Calculated properties

r2SCAN predicts that CaPdO<sub>3</sub> in Cmcm has a density of 5.76 g/cm³, an energy above competing phases of 8 meV/atom and a cohesive energy of 4.62 eV/atom.
optB86b-vdW predicts that TaOsSb in F-43m has a density of 13.75 g/cm³ and an energy above competing phases of 23 meV/atom.